{"formula": "monoclinic HfO₂(001) after amination to coverages of 3.8 nm⁻² bridging NH₂ and 3.8 nm⁻² bridging OH", "case": "reaction Mo(CO)6 → MoC6O6* (in which its C bonds to the surface's O), 1.06 nm² cell", "xc": "rev-vdW-DF2//r2SCAN+rVV10", "remark": "not checked against measurements; the slab has a lower form", "ΔE, separated reactants → adsorbed products [eV]": 0.00}
{"formula": "methyl-terminated amorphous SiO₂ with residual OH (2.8 Si-CH₃ and 1.4 OH per nm²), a model of SiOCH", "case": "reaction Si(NCO)4 → SiC4N4O4(CH3)* (in which the surface's Si-C bond parts, with what it took from the surface in brackets), 1.45 nm² cell", "xc": "r2SCAN+rVV10", "remark": "not checked against measurements; one patch of a glass that a learned potential made; the slab may have a lower form", "ΔE, separated reactants → adsorbed products [eV]": -1.20}
{"formula": "bare TiN(100)", "case": "reaction [CHO2]* + Mo(CO)6 → [CHO2]Mo(CO)5* + CO at a full inhibitor layer of HCOOH (bound by HCOOH → CHO2* + ½ H2; 5.6 per nm²), 1.78 nm² cell", "xc": "r2SCAN+rVV10", "remark": "not checked against measurements", "ΔE, separated reactants → adsorbed products [eV]": 0.79, "reaction energy from the separated reactants to the separated products [eV]": 1.01}